We ran ωB97M-V//ωB97X-D3(BJ) on gaseous NiF(OH) (name: fluoro(hydroxo)nickel) and found that its Ni 3d character of the orbital vacated on vertical ionization is 75 %, its Ni 4s character of the orbital vacated on vertical ionization is 15 %, its F 2p character of the orbital vacated on vertical ionization is 7 % and its rms radius of the hole orbital for vertical ionization is 1.0 Å.

When gaseous Ni(CO)3(NCMe) (name: (acetonitrile)tricarbonylnickel) is calculated with ωB97M-V//ωB97X-D3(BJ), the Ni 3d character of the orbital vacated on vertical ionization is 75 %, the C 2p character of the orbital vacated on vertical ionization is 11 %, the C 2s character of the orbital vacated on vertical ionization is 6 %, the O 2p character of the orbital vacated on vertical ionization is 5 % and the rms radius of the hole orbital for vertical ionization is 1.3 Å.

We ran ωB97M-V//ωB97X-D3(BJ) on gaseous Ni(CO)2(PH3) (name: dicarbonyl(phosphine)nickel) and found that its Ni 3d character of the orbital vacated on vertical ionization is 87 %, its Ni 4s character of the orbital vacated on vertical ionization is 6 % and its rms radius of the hole orbital for vertical ionization is 1.0 Å.

We ran ωB97M-V//ωB97X-D3(BJ) on gaseous Ni(CO) (name: carbonylnickel) and found that its Ni 3d character of the orbital vacated on vertical ionization is 73 %, its Ni 4s character of the orbital vacated on vertical ionization is 23 % and its rms radius of the hole orbital for vertical ionization is 1.1 Å.

We ran ωB97M-V//ωB97X-D3(BJ) on gaseous Ni(allyl)2 (name: bis(allyl)nickel) and found that its Ni 3d character of the orbital vacated on vertical ionization is 91 %, its Ni 4s character of the orbital vacated on vertical ionization is 4 % and its rms radius of the hole orbital for vertical ionization is 0.9 Å.

When gaseous NiO (name: nickel monoxide) is calculated with ωB97M-V//ωB97X-D3(BJ), the Ni 3d character of the orbital vacated on vertical ionization is 57 %, the Ni 4s character of the orbital vacated on vertical ionization is 30 %, the O 2p character of the orbital vacated on vertical ionization is 11 % and the rms radius of the hole orbital for vertical ionization is 1.1 Å.

When gaseous Ni(CO)3(OH2) (name: aquatricarbonylnickel) is calculated with ωB97M-V//ωB97X-D3(BJ), the Ni 3d character of the orbital vacated on vertical ionization is 79 %, the C 2p character of the orbital vacated on vertical ionization is 8 %, the O 2p character of the orbital vacated on vertical ionization is 6 % and the rms radius of the hole orbital for vertical ionization is 1.1 Å.

We ran ωB97M-V//ωB97X-D3(BJ) on gaseous NiF2 (name: nickel difluoride) and found that its Ni 3d character of the orbital vacated on vertical ionization is 63 %, its Ni 4s character of the orbital vacated on vertical ionization is 20 %, its F 2p character of the orbital vacated on vertical ionization is 16 % and its rms radius of the hole orbital for vertical ionization is 1.1 Å.

When gaseous Ni(CO)2 (name: dicarbonylnickel) is calculated with ωB97M-V//ωB97X-D3(BJ), the Ni 3d character of the orbital vacated on vertical ionization is 94 %, the Ni 4s character of the orbital vacated on vertical ionization is 4 % and the rms radius of the hole orbital for vertical ionization is 0.8 Å.